Simulation summary

| Compound | Space group | System | Functional | Calculated electronic band gap [eV] | observed |
|---|---|---|---|---|---|
| cesium pentafluoroaluminate | P4/mmm | - | M05-2X | 11.02 | - |
| B₂PN | Amm2 | - | M06-SX | 1.10 | - |
| Ta5WMo6 | Immm | (001) surface, 13.5 Å film | HISS | 0.00 | - |
| VPt₃S₃Se₅ | Cm | two-dimensional structure, 1-layer | HSE06+D3(BJ) | 0.82 | - |
| (112̄0)-oriented CoNiSn₄ surface | R3̄m | thickness t = 8.7 Å | HISS | 0.00 | - |
| (110)-oriented Zn₂SeTe surface | I4̄2d | thickness t = 10.4 Å | r²SCAN+rVV10 | 2.23 | bulk ZnSe0.5Te0.5 (alloy, F-43m): band gap = 2.3 eV |
| (001)-oriented LaFeF₆ surface | Fm3̄m | thickness t = 8.5 Å | HSE06 | 4.92 | - |
| (010)-oriented Pb₅STe₄ surface | C2/m | thickness t = 4.5 Å | HSEsol+SOC | 1.31 | - |